Q: What does hybrid DFT (HSE06) give for a (001) thin film of ScGaAl (slab thickness of about 8 Å, indexed in the ordered cell, Ga atoms nearest the surface replaced with In)?
A: The calculated band gap Eg is 0.0 eV.

Task: estimate the hybrid DFT (HSE06) result for NbRuN (P4/nmm).
Answer: calculated band gap Eg 0.0 eV

Task: estimate the HSEsol result for the (010) surface of CdSnAsSb (Cc) (4.5 Å film).
Answer: calculated band gap Eg 1.4 eV

Q: What does HISS+SOC give for a (110)-oriented surface of MgCu2SnSe4 (Pmn2_1) (thickness t = 10.6 Å)?
A: The calculated band gap Eg is 2.0 eV.

Q: What does hybrid DFT (HSE06) give for a (100)-oriented surface of Zr3Ta2C5 (C2/m) (thickness t = 4.7 Å)?
A: The calculated band gap Eg is 0.0 eV.

Task: estimate the DFT (PBEsol) result for a (010)-oriented surface of IrCo5Al6 (Cmmm) (thickness t = 12.1 Å).
Answer: calculated band gap Eg 0.0 eV

Q: What does DFT (PBEsol) give for a (100) film of Fr2SnI4 (about 12 Å thick (on the ordered crystal's own axes))?
A: The calculated band gap Eg is 1.3 eV.

Task: estimate the hybrid DFT (HSE06) result for the (11-20) surface of ZnMoN2 (P63/mmc) (4.3 Å film).
Answer: calculated band gap Eg 0.7 eV

Task: estimate the hybrid DFT (HSE06) result for a (11-20)-oriented surface of BaZrO3 (R-3c) (thickness t = 11.8 Å).
Answer: calculated band gap Eg 5.1 eV
Experimentally, bulk BaZrO3 (cubic perovskite, Pm-3m) has a band gap of 5.3 eV.

Task: estimate the hybrid DFT (HSE06) result for a (100)-oriented surface of tetragonal Sr2FeMoO6 (I4/m) (thickness t = 5.5 Å).
Answer: calculated band gap Eg 1.4 eV
Measurements on bulk Sr2FeMoO6 (tetragonal double perovskite, I4/m) find a band gap of 0 eV (metallic, no gap).

Task: estimate the r2SCAN+rVV10 result for GeBiGaTe4 (C2/m).
Answer: calculated band gap Eg 0.0 eV

Task: estimate the HISS result for a (101)-oriented surface of CaMg2Cu4 (I4/mcm) (thickness t = 11.1 Å).
Answer: calculated band gap Eg 0.0 eV

Task: estimate the TASK result for the (001) surface of InAlSe2 (C2/c) (17.2 Å film).
Answer: calculated band gap Eg 1.8 eV

Task: estimate the DFT (r2SCAN) result for a (0001)-oriented surface of Ga3Bi (P6_3/mmc) (thickness t = 6.9 Å).
Answer: calculated band gap Eg 0.0 eV

Task: estimate the hybrid DFT (HSE06) result for a (100) film of PdAgF4 (about 11 Å thick ({110} on the underlying tetragonal axes)).
Answer: calculated band gap Eg 0.0 eV

Task: estimate the HSE12 result for a (010)-oriented surface of Sc3NO3 (P2_1/m) (thickness t = 6.3 Å).
Answer: calculated band gap Eg 4.2 eV

Q: What does AM05 give for Co2ZrSi2 (I4/mmm)?
A: The calculated band gap Eg is 0.0 eV.

Q: What does WC give for a (101) thin film of Ti3RuZn2 (parent-cubic {310} orientation, thickness of about 9 Å, with replacement of the outermost titanium by hafnium)?
A: The calculated band gap Eg is 0.0 eV.

Task: estimate the DD-RSH-CAM result for CaPdO3 (P6_322).
Answer: calculated band gap Eg 5.1 eV

Q: What does hybrid DFT (HSE06) give for MnFe2Ni3 (P4/mmm)?
A: The calculated band gap Eg is 0.0 eV.

Task: estimate the DFT (PBEsol) result for a (001)-oriented surface of Nb2VAu2 (I4/mmm) (thickness t = 7.6 Å).
Answer: calculated band gap Eg 0.0 eV

Q: What does rev-vdW-DF2 give for GaAlSb2 (Pmn2_1)?
A: The calculated band gap Eg is 0.4 eV.

Q: What does HISS+SOC give for a two-dimensional (2D) nanosheet of SbTeCl (P3m1) (2 layers thick)?
A: The calculated band gap Eg is 0.7 eV.

Q: What does hybrid DFT (HSE06) give for a (010)-oriented surface of WRuCu2Al6 (Amm2) (thickness t = 8.5 Å)?
A: The calculated band gap Eg is 0.0 eV.

Q: What does HSE06+D3(BJ) give for a sheet of TaFeTe2 (P3m1) (1 layer) (remark: doubtful: the cells may be in different spin or electronic states, so their differences needn't come from the stated change)?
A: The calculated band gap Eg is 0.4 eV.

Task: estimate the DFT (r2SCAN) result for a (100)-oriented surface of SrRuIrGa2 (I-4m2) (thickness t = 8.5 Å).
Answer: calculated band gap Eg 0.0 eV

Task: estimate the N12 result for a (100)-oriented surface of ScHfCu (P4/nmm) (thickness t = 7.8 Å).
Answer: calculated band gap Eg 0.0 eV

Q: What does DFT (r2SCAN) give for Y3RhPd2InSn2 (Amm2)?
A: The calculated band gap Eg is 0.0 eV.

Task: estimate the SCAN+rVV10 result for Ag12InAu3 (Im-3m).
Answer: calculated band gap Eg 0.0 eV

Task: estimate the DFT (r2SCAN) result for Rb8K4As3P (Imm2).
Answer: calculated band gap Eg 0.3 eV

Q: What does DFT (PBEsol) give for a (110)-oriented surface of Fe4Co3Pd (I4_1/amd) (thickness t = 4.1 Å)?
A: The calculated band gap Eg is 0.0 eV.

Task: estimate the r2SCAN-L result for SrNiF6 (R-3m).
Answer: calculated band gap Eg 1.8 eV